First-principles data

GaAl3BP5 (R3m, #160) by DFT (PBEsol) -> formation energy -0.34 eV per atom
YIn2Hf3C5N (P1, #1) by DFT (r2SCAN) -> formation energy -0.33 eV per atom
K2AlInSb2 (Cm) by PET-MAD-S 1.6 (machine-learned potential) -> formation energy -0.47 eV per atom
Hf3ScP2 (P-4m2) by RPA@r2SCAN -> formation energy -0.84 eV per atom
RuCo5 (Cmmm, #65) by DFT (PBEsol) -> formation energy 0.12 eV per atom
MoW2Se3Te3 (P3m1, #156) by rev-vdW-DF2 -> formation energy -0.14 eV per atom
cinnabar (mercury sulfide) (P3_221, #154) by rev-vdW-DF2 -> formation energy -0.23 eV per atom; vs expt.: formation enthalpy -13.9 kcal/mol, or -0.301 eV/atom (cinnabar, red form)
Rb2BaSiSe4 (I-42m, #121) by hybrid DFT (HSE06) -> formation energy -1.28 eV per atom
Mg3Al2O6 (R3m, #160) by DFT (PBEsol) -> formation energy -2.78 eV per atom
Ti4FeCo3 (P4/mmm, #123) by SevenNet-0 (machine-learned potential) -> formation energy -0.47 eV per atom
SrPbHf2O6 (Pmma, #51), Pmma configuration, 33% heteroatomic pairs by DFT (r2SCAN) -> formation energy -3.30 eV per atom
ordered Sr0.5Ca0.5As2 (C2/m, #12) by DFT (PBEsol) -> formation energy -0.64 eV per atom
MoCo2Pt (P4/mmm, #123) by SevenNet-0 (machine-learned potential) -> formation energy -0.16 eV per atom
Ti2CoPt2Si4 (P-3m1, #164) by hybrid DFT (HSE06) -> formation energy -0.66 eV per atom
Ti4CdSb (P-6m2, #187) by MS2 (remark: doubtful: it includes the strain energy of another functional's geometry) -> formation energy -0.25 eV per atom
CdZn2HgSe3Te (Cm, #8), Cm configuration, 50% heteroatomic pairs by DFT (r2SCAN) -> formation energy -0.59 eV per atom